At the rev-vdW-DF2 level, Al(N(CH₃)₂)Br bound to the Al termination of Al₃Ti(110) shows a shortest bond from adsorbate Al to surface Ti of 2.62 Å, a shortest bond from adsorbate Al to surface Al of 2.77 Å, a shortest bond from adsorbate N to surface Al of 2.04 Å, a Al-Br bond length within the adsorbate of 2.34 Å, a Al-N bond length within the adsorbate of 1.96 Å and a C-N bond length within the adsorbate of 1.48 Å.

At the rev-vdW-DF2 level, AlI adsorbed on Al-terminated γ-TiAl(110) shows a shortest bond from adsorbate Al to surface Ti of 2.54 Å, a shortest bond from adsorbate Al to surface Al of 2.83 Å and a Al-I bond length within the adsorbate of 2.51 Å.

According to rev-vdW-DF2, AlCl₃ on the Ti-ended clean TiN(111) slab (molecular adsorbate, areal density 1.08 nm⁻²) (remark: at best metastable, as a reacted form is lower in r2SCAN+rVV10) has a shortest bond from adsorbate Al to surface Ti of 2.72 Å.

According to r²SCAN+rVV10, AlMe2(OiPr) adsorbed on bare Ti(0001) (coverage 0.84 per nm², intact) (remark: the slab's magnetism is unchecked; the slab's magnetism is probably much exaggerated; at best metastable, as a reacted form is lower in r2SCAN+rVV10) has a shortest bond from adsorbate Al to surface Ti of 2.62 Å, a shortest bond from adsorbate C to surface Ti of 2.36 Å, a shortest bond from adsorbate O to surface Ti of 2.12 Å, a shortest bond from adsorbate H to surface Ti of 2.03 Å, a largest change in Al-O bond length on adsorption of 0.239 Å and a largest change in Al-C bond length on adsorption of 0.218 Å.